DFT results

reaction Ru(acac)2(CO)2* → Ru(acac)(CO)2* + acac* on Ru(0001) precovered with 1.3 acac per nm², 1.59 nm² cell, acac: acetylacetonate by r2SCAN+rVV10//rev-vdW-DF2 (remark: the same calculation in rev-vdW-DF2 missed its lab check on clean surfaces' barriers; the barrier may be too high, as the path starts above the reactants' lowest state; the saddle is mainly another motion than the bond's breaking; the clean surface's value is doubtful) => transition-state destabilisation relative to the clean surface, both energies referenced to the gas (positive = less stable) 0.49 eV
the reaction Mo(PhEt)2* → Mo(cyclo[C(CHCH3)CHCHCHCHCH])(PhEt)* + H* on Mo(110) precovered with 9.1 NH per nm², 1.75 nm² cell, PhEt: ethylbenzene by r2SCAN+rVV10//rev-vdW-DF2 (remark: the same calculation in rev-vdW-DF2 missed its lab check on clean surfaces' barriers; the layer rearranges into a higher form than its reference, and a lower one may exist; it binds differently on the clean surface) => transition-state destabilisation relative to the clean surface, both energies referenced to the gas (positive = less stable) 1.38 eV